Calculated properties

OH-terminated SiO₂(101) (α-cristobalite, single silanols, 4.9 OH nm⁻²), etch step (*O)3SiH + HF(g) + H2O(g) → (*O)3SiF + H2(g) + H2O(g) (HF replacing H, with H2O as the proton's relay), 1.63 nm² cell
functional: r2SCAN+rVV10
remark: not checked against measurements
co-adsorption energy of both molecules before reaction (negative if bound): -1.37 eV
reaction energy (from the separated reactants to the separated products): -1.50 eV
reaction energy (from the separated reactants to the adsorbed products, before desorption): -2.27 eV
desorption energy of both gaseous products: 0.77 eV

Si(111):H with one H per top Si, etch step (*Si)3SiF + HF(g) + NH3(g) → (*Si)2SiF2 + *SiH + NH3(g) (HF breaking the Si-Si back bond, with NH3 as the proton's relay), 1.15 nm² cell
functional: r2SCAN+rVV10
remark: not checked against measurements
co-adsorption energy of both molecules before reaction (negative if bound): -0.96 eV
reaction energy (from the separated reactants to the separated products): -0.65 eV
reaction energy (from the separated reactants to the adsorbed products, before desorption): -0.94 eV
desorption energy of the gaseous product: 0.29 eV